{"compound": "ordered Cu3Ga0.25Al0.75", "space_group": "P4/mmm", "method": "r2SCAN", "unscreened plasma energy of free electrons [eV]": 8.58, "lowest plasmon [eV]": 16.64, "plasmonic quality −ε1/ε2 at 633 nm": 2.0, "sunlight absorbed by an opaque piece [%]": 22, "daylight through a 10 nm film [%]": 46, "width of hyperbolic range [eV]": 0.00}
{"compound": "Sc2TaRh5B2", "space_group": "P4/mbm", "method": "r2SCAN", "unscreened plasma energy of free electrons [eV]": 3.96, "least unscreened plasma energy over polarisations [eV]": 1.85, "lowest plasmon [eV]": 15.46, "sunlight absorbed by an opaque piece [%]": 46, "daylight through a 10 nm film [%]": 24, "width of hyperbolic range [eV]": 0.00}